compound, case, method, remark, result
"adsorbed O atom on O-precovered Ru(0001), precoverage 13.8 × 10¹⁴ cm⁻²", supercell area of 1.02 nm², rev-vdW-DF2, -, smallest bond length between O of the adsorbate and Ru of the surface 1.97 Å
iPrOH adsorbed on bare RuAl(110), "molecular adsorption, coverage 1.00 nm⁻²", vdW-DF2, -, shortest O_ads–Ru_surf bond distance 2.43 Å
adsorbed O atom on the bare (110) surface of RuO2, θ = 0.85 nm⁻², RPBE, may include a change of the slab's magnetic state; the slab's magnetism is unchecked, shortest O_ads–Ru_surf bond distance 1.71 Å